Computed values

Compound, Symmetry, Functional, Mean velocity of electrons over their first 50 nm at 100 kV/cm and 600 K [10⁷ cm/s], Drift velocity of electrons at 100 kV/cm and 600 K [10⁷ cm/s]
Na2 O4 Rb2 Ti1, I-42m, ensemble Monte Carlo (on r2SCAN's valleys corrected by HSE06), 0.10, 0.10